- amorphous In-Zn oxide (In:Zn = 1:3), Zn atom (bonded to 4 O; 3.45 Å from the defect) at an O vacancy (charge 0; the missing O was bonded to 2 In and 1 Zn; nearest metals Zn at 1.2 Å, In at 1.9 Å, In at 2.1 Å, Zn at 3.2 Å and Zn at 3.4 Å): r2SCAN (remark: not checked against measurements; a learned potential made the glass; with the core hole its sign may differ) ΔE<sub>B</sub>(Zn 1s, initial state) with respect to the pristine-film Zn average -0.12 eV, initial-state Zn 1s core-level shift (CLS) from the same atom's binding energy in the pristine structure 0.02 eV
- a-In–Ga–Zn–O with cation ratio In:Ga:Zn = 5:1:3, Zn atom (neighbours O at 1.94, 1.96 and 1.97 Å; H at 1.64 Å; nearest metal Zn at 2.89 Å; 1.64 Å from the defect) at an O vacancy holding one H (charge -1; as H on metal; the missing O was bonded to 2 In and 2 Zn; nearest metals In at 1.6 Å, In at 2.0 Å, Zn at 2.1 Å, Zn at 3.2 Å and Zn at 3.5 Å): r2SCAN (remark: not checked against measurements; a learned potential made the glass; metals trap two of the electrons, and in HSE06 such forms are almost never as stable as charge +1; without the cell's charged background, about 0.2 eV higher per unit of positive charge; with the core hole its sign may differ) ΔE<sub>B</sub>(Zn 1s, initial state) with respect to the pristine-film Zn average 0.47 eV, initial-state Zn 1s core-level shift (CLS) from the same atom's binding energy in the pristine structure 0.60 eV
- amorphous In-Zn oxide (In:Zn = 1:2), Zn atom (bonded to 4 O; 3.94 Å from the defect) at an O vacancy holding two H (charge 0; as two H on metals; the missing O was bonded to 2 In and 1 Zn; nearest metals Zn at 1.8 Å, In at 1.9 Å, In at 2.4 Å, In at 3.1 Å and Zn at 3.6 Å): r2SCAN (remark: not checked against measurements; a learned potential made the glass; with the core hole its sign may differ) ΔE<sub>B</sub>(Zn 1s, initial state) with respect to the pristine-film Zn average -0.09 eV, initial-state Zn 1s core-level shift (CLS) from the same atom's binding energy in the pristine structure 0.11 eV
- amorphous In-Zn oxide (In:Zn = 1:1), Zn atom (neighbours O at 1.92, 1.95 and 1.99 Å; H at 1.62 Å; nearest metal Zn at 2.92 Å; 1.62 Å from the defect) at an O vacancy holding two H (charge 0; as two H on metals; the missing O was bonded to 3 In and 1 Zn; nearest metals Zn at 1.9 Å, In at 2.1 Å, In at 2.2 Å, In at 2.8 Å and In at 3.0 Å): r2SCAN (remark: not checked against measurements; a learned potential made the glass; with the core hole its sign may differ) ΔE<sub>B</sub>(Zn 1s, initial state) with respect to the pristine-film Zn average 0.72 eV, initial-state Zn 1s core-level shift (CLS) from the same atom's binding energy in the pristine structure 0.51 eV
- non-crystalline Ga-Zn oxide of metal composition Ga:Zn = 1:2, Zn atom (bonded to 4 O; 2.82 Å from the defect) at interstitial H (charge +1; as a hydroxyl; nearest metals Ga at 2.5 Å, Zn at 2.5 Å, Zn at 2.8 Å, Ga at 3.0 Å and Zn at 3.3 Å): r2SCAN (remark: not checked against measurements; a learned potential made the glass; includes a lasting rearrangement of the glass; without the cell's charged background, about 0.2 eV higher per unit of positive charge; with the core hole its sign may differ) ΔE<sub>B</sub>(Zn 1s, initial state) with respect to the pristine-film Zn average -0.37 eV, initial-state Zn 1s core-level shift (CLS) from the same atom's binding energy in the pristine structure 0.23 eV
- amorphous Ga-Zn oxide (Ga:Zn = 1:1), Zn atom (bonded to 3 O; to 4 O without the defect; 3.03 Å from the defect) at an O vacancy holding one H (charge -1; as H on metal; the missing O was bonded to 2 Ga and 1 Zn; nearest metals Zn at 1.7 Å, Ga at 1.9 Å, Zn at 2.5 Å, Zn at 3.0 Å and Ga at 3.1 Å): r2SCAN (remark: not checked against measurements; a learned potential made the glass; metals trap two of the electrons; includes a lasting rearrangement of the glass; without the cell's charged background, about 0.2 eV higher per unit of positive charge; with the core hole its sign may differ) ΔE<sub>B</sub>(Zn 1s, initial state) with respect to the pristine-film Zn average 0.61 eV, initial-state Zn 1s core-level shift (CLS) from the same atom's binding energy in the pristine structure 0.36 eV
- non-crystalline In-Zn oxide of metal composition In:Zn = 1:5, Zn atom (bonded to 4 O; 3.91 Å from the defect) at an O vacancy holding two H (charge +2; as one H on metal and a hydroxyl; the missing O was bonded to 4 Zn; nearest metals Zn at 1.7 Å, Zn at 2.0 Å, Zn at 2.2 Å, Zn at 2.6 Å and In at 3.1 Å): r2SCAN (remark: not checked against measurements; a learned potential made the glass; includes a lasting rearrangement of the glass; without the cell's charged background, about 0.2 eV higher per unit of positive charge; with the core hole its sign may differ) ΔE<sub>B</sub>(Zn 1s, initial state) with respect to the pristine-film Zn average -0.35 eV, initial-state Zn 1s core-level shift (CLS) from the same atom's binding energy in the pristine structure -0.04 eV
- a-In–Ga–Zn–O with cation ratio In:Ga:Zn = 1:4:1, Zn atom (bonded to 5 O; to 4 O without the defect; 2.83 Å from the defect) at interstitial H (charge +1; as a hydroxyl; nearest metals Ga at 2.4 Å, Ga at 2.6 Å, In at 2.6 Å, Zn at 2.8 Å and In at 3.3 Å): r2SCAN (remark: not checked against measurements; a learned potential made the glass; includes a lasting rearrangement of the glass; without the cell's charged background, about 0.2 eV higher per unit of positive charge; with the core hole its sign may differ) ΔE<sub>B</sub>(Zn 1s, initial state) with respect to the pristine-film Zn average -0.28 eV, initial-state Zn 1s core-level shift (CLS) from the same atom's binding energy in the pristine structure 0.23 eV
- non-crystalline In-Zn oxide of metal composition In:Zn = 2:1, Zn atom (bonded to 4 O; to 5 O without the defect; 2.44 Å from the defect) at an O vacancy (charge 0; the missing O was bonded to 1 In and 2 Zn; nearest metals Zn at 1.7 Å, In at 1.8 Å, Zn at 2.4 Å, In at 3.5 Å and In at 3.5 Å): r2SCAN (remark: not checked against measurements; a learned potential made the glass; includes a lasting rearrangement of the glass; with the core hole its sign may differ) ΔE<sub>B</sub>(Zn 1s, initial state) with respect to the pristine-film Zn average 0.02 eV, initial-state Zn 1s core-level shift (CLS) from the same atom's binding energy in the pristine structure 0.51 eV
- a-In–Ga–Zn–O with cation ratio In:Ga:Zn = 2:1:3, Zn atom (bonded to 4 O; 3.53 Å from the defect) at interstitial H (charge -1; as H on metal; nearest metals In at 1.9 Å, In at 2.0 Å, In at 3.0 Å, Zn at 3.5 Å and Zn at 3.6 Å): r2SCAN (remark: not checked against measurements; a learned potential made the glass; usually not the lowest form at this charge; includes a lasting rearrangement of the glass; without the cell's charged background, about 0.2 eV higher per unit of positive charge; with the core hole its sign may differ) ΔE<sub>B</sub>(Zn 1s, initial state) with respect to the pristine-film Zn average -0.11 eV, initial-state Zn 1s core-level shift (CLS) from the same atom's binding energy in the pristine structure -0.03 eV
- a-In–Ga–Zn–O with cation ratio In:Ga:Zn = 1:1:4, Zn atom (bonded to 4 O; 3.27 Å from the defect) at interstitial H (charge -1; as a hydroxyl; nearest metals Zn at 2.5 Å, Zn at 2.5 Å, In at 2.7 Å, Zn at 2.7 Å and Zn at 2.8 Å): r2SCAN (remark: not checked against measurements; a learned potential made the glass; metals trap two of the electrons, and in HSE06 such forms are almost never as stable as charge +1; includes a lasting rearrangement of the glass; without the cell's charged background, about 0.2 eV higher per unit of positive charge; with the core hole its sign may differ) ΔE<sub>B</sub>(Zn 1s, initial state) with respect to the pristine-film Zn average -0.32 eV, initial-state Zn 1s core-level shift (CLS) from the same atom's binding energy in the pristine structure -0.17 eV
- a-In–Ga–Zn–O with cation ratio In:Ga:Zn = 1:3:6, Zn atom (with a share of the trapped electrons; neighbours O at 1.97, 2.08 and 2.12 Å; nearest metal In at 2.59 Å; 4.32 Å from the defect) at interstitial H (charge -1; as a hydroxyl; nearest metals Zn at 2.4 Å, Zn at 2.4 Å, Ga at 2.6 Å, In at 2.7 Å and Ga at 3.0 Å): r2SCAN (remark: not checked against measurements; a learned potential made the glass; metals trap two of the electrons, and in HSE06 such forms are almost never as stable as charge +1; includes a lasting rearrangement of the glass; without the cell's charged background, about 0.2 eV higher per unit of positive charge; with the core hole its sign may differ) ΔE<sub>B</sub>(Zn 1s, initial state) with respect to the pristine-film Zn average 0.42 eV, initial-state Zn 1s core-level shift (CLS) from the same atom's binding energy in the pristine structure 0.45 eV
- amorphous In-Ga-Zn oxide (In:Ga:Zn = 5:1:6), Zn atom (bonded to 4 O; 3.31 Å from the defect) at interstitial H (charge -1; as H on metal; nearest metals Zn at 1.7 Å, In at 1.9 Å, Zn at 2.2 Å, Zn at 3.3 Å and Zn at 3.3 Å): r2SCAN (remark: not checked against measurements; a learned potential made the glass; usually not the lowest form at this charge; without the cell's charged background, about 0.2 eV higher per unit of positive charge; with the core hole its sign may differ) ΔE<sub>B</sub>(Zn 1s, initial state) with respect to the pristine-film Zn average 0.41 eV, initial-state Zn 1s core-level shift (CLS) from the same atom's binding energy in the pristine structure -0.02 eV
- non-crystalline Ga-Zn oxide of metal composition Ga:Zn = 2:1, Zn atom (with a share of the trapped electrons; neighbours O at 1.99 and 2.04 Å; nearest metal Zn at 2.38 Å; 2.75 Å from the defect) at interstitial H (charge -1; as a hydroxyl; nearest metals Ga at 2.4 Å, Zn at 2.6 Å, Zn at 2.7 Å, Zn at 3.1 Å and Ga at 3.2 Å): r2SCAN (remark: not checked against measurements; a learned potential made the glass; metals trap two of the electrons; without the cell's charged background, about 0.2 eV higher per unit of positive charge; with the core hole its sign may differ) ΔE<sub>B</sub>(Zn 1s, initial state) with respect to the pristine-film Zn average 0.79 eV, initial-state Zn 1s core-level shift (CLS) from the same atom's binding energy in the pristine structure 0.65 eV
- InGaZnO<sub>4</sub> in a low-density amorphous state at 5.53 g/cm³, Zn atom (bonded to 4 O; 3.98 Å from the defect) at an O vacancy with one H 4.3 Å away (charge +1; as H on metal; the missing O was bonded to 3 Ga and 1 Zn; the metals nearest to the vacant site are Ga at 2.1 Å, Zn at 2.2 Å, Ga at 2.4 Å, Ga at 2.5 Å and Ga at 3.1 Å): r2SCAN (remark: not checked against measurements; a learned potential made the glass; the structure isn't a minimum in HSE06; without the cell's charged background, about 0.2 eV higher per unit of positive charge; with the core hole its sign may differ) ΔE<sub>B</sub>(Zn 1s, initial state) with respect to the pristine-film Zn average 0.23 eV, initial-state Zn 1s core-level shift (CLS) from the same atom's binding energy in the pristine structure 0.21 eV